1. interstitial O2 molecule in amorphous In-Ga-Zn oxide (In:Ga:Zn = 10:1:1), void-adjacent site average: HISS (remark: a learned potential made the glass; not checked against measurements, and a related check on crystals missed) effective correlation energy U 0.16 eV
2. interstitial H near the interface of SiO2 on the polar faces of 4H-SiC, 0.6 Å into the amorphous SiO2 from interface 1, the Si face, (0001), of 4H-SiC against SiO2, bonded to 1 Si at charge +1, bonded to 1 Si at charge -1: r2SCAN meta-GGA (remark: one site in one model; the same calculation in HSE06 missed its lab check) effective correlation energy U (charge 0) 1.02 eV
3. N_O in amorphous In-Ga oxide (In:Ga = 3:1), at an O site with original In–O bond lengths of 2.06, 2.07 and 2.10 Å: HSE06 hybrid DFT (remark: a learned potential made the glass; not checked against measurements, and a related check on crystals missed; a single hole may be bound too weakly; one site in one model) effective correlation energy U 0.69 eV
4. an interstitial O2 molecule in amorphous In-Ga-Zn oxide (In:Ga:Zn = 2:1:2), at a site beside a void where it rests at charge 0 as a triplet O2 molecule, with O bonded to no metal, and O bonded to Zn at 2.32 Å: HSE06 (relaxed in HSE06) (remark: a learned potential made the glass; not checked against measurements, and a related check on crystals missed; one site in one model; includes a lasting rearrangement of the glass) effective correlation energy U 0.11 eV
5. interstitial H near the interface of HfO2/SiO2 on Si0.75Ge0.25(001) strained to Si, 0.4 Å into the Si0.75Ge0.25 from interface 4, the lower (001) face of Si0.75Ge0.25 against SiO2, bonded to 2 Si at charge +1, bonded to 1 Si at charge -1: HISS (remark: one site in one model; its depth differs with its charge; the same calculation in HSE06 missed its lab check) effective correlation energy U (charge 0) -1.53 eV
6. interstitial O in amorphous InGaZnO4 of low density (4.75 g/cm³), at a site where it rests at charge 0 as a peroxide ion, with O bonded to Zn at 1.96 Å, Ga at 2.13 Å, and O bonded to Zn at 2.02 Å, In at 2.16 Å: HISS (remark: a learned potential made the glass; not checked against measurements, and a related check on crystals missed; a single hole may be bound too weakly; one site in one model) effective correlation energy U 0.04 eV
7. interstitial O atom in the vicinity of the a-Al2O3/a-InGaZnO4 interface, 0.8 Å into the amorphous InGaZnO4 from interface 1, bonded to 1 O at charge +2, bonded to 1 Al + 1 Ga + 1 Zn at charge -2: HISS (remark: one site in one model; includes a wider rearrangement of the stack; the defect moves or rebonds away from this site; not converged with the cell's size; the same calculation in HSE06 missed its lab check) effective correlation energy U (charge 0) 0.69 eV, effective correlation energy U (charge -1) -1.71 eV
8. nitrided SiO2 on Si(110), Si dangling bond (backed by three Si, a centre of the Pb family) near the interface, 1.0 Å into the Si from interface 2: TASK (remark: one site in one model; the same calculation in HSE06 failed its lab check) effective correlation energy U (charge 0) 0.87 eV
9. O interstitial in amorphous Ga2O3, where at net charge 0 the defect is a peroxide dumbbell, its two O ends bound to Ga at 2.07/2.08 Å and 1.92/1.96 Å respectively: r2SCAN meta-GGA (remark: a learned potential made the glass; not checked against measurements, and a related check on crystals missed; a single hole may be bound too weakly; one site in one model) effective correlation energy U -0.54 eV
10. H_i close to the Si(001)–Si4O5N2 boundary, depth 0.9 Å in Si (interface 1), bonded to 1 N in charge state +1 and to 1 Si in charge state -1: HISS (remark: one site in one model; a lower state of another sort isn't counted; its depth differs with its charge; the same calculation in HSE06 missed its lab check) effective correlation energy U (charge 0) -1.45 eV
11. an O vacancy near the interface of Si2N2O on Si(001), 2.8 Å into the amorphous Si2N2O from interface 2, at a site bonded to 2 Si: r2SCAN meta-GGA (remark: one site in one model; the same calculation in HSE06 missed its lab check) effective correlation energy U (charge +1) -0.81 eV
12. HfO2/SiO2 bilayer on Si(110), Si dangling bond (backed by three Si, a centre of the Pb family) near the interface, interface 1 (SiO2 on the upper Si(110) face), 0.9 Å into the Si: TASK (remark: one site in one model; the same calculation in HSE06 failed its lab check) effective correlation energy U (charge 0) 1.06 eV